Simulation summary

DD-PBE0 on HSE06 geometries run on 4H-SiC in P63mc, Mg on Si's site next to S on C's site, 4H polytype, charge +1, spin 1/2, on the quasi-cubic site of C and the quasi-cubic site of Si, about C1 symmetry, nucleus: C with 4 Si at 1.88 to 1.90 Å, 2.84 Å from the atom with the most spin finished: isotropic ¹³C hyperfine coupling constant = 9.70 MHz, dipolar part of the ¹³C hyperfine interaction, (A∥ − A_iso)/2 = 10.3 MHz, Voronoi spin population of the atom = 0.089 electrons
DD-PBE0 on HSE06 geometries run on cubic diamond (carbon), Al–N defect pair (Al_C–N_C), charge +1, spin 1/2, about Cs symmetry, nucleus: C with 4 C at 1.50 to 1.56 Å, 1.5 Å from the atom with the most spin, mean of 2 alike (remark: probably depends on the cell's size) finished: isotropic ¹³C hyperfine coupling constant = -5.39 MHz, dipolar part of the ¹³C hyperfine interaction, (A∥ − A_iso)/2 = 2.07 MHz, Voronoi spin population of the atom = 0.009 electrons